Q: What does DFT-HSE06 give for complex of one oxygen vacancy and 2 hydrogen atoms near the a-SiO₂/a-InGaZnO₄ interface (1.3 angstroms inside the InGaZnO₄ (amorphous) from interface 1) (remark: one site in one model; a lower structure may be missing; not checked against measurements)?
A: The binding energy, positive = bound, referenced to 2 separate H interstitial atoms 6.0 Å into the amorphous InGaZnO₄, at EF = EC(a-InGaZnO₄) is -0.25 eV.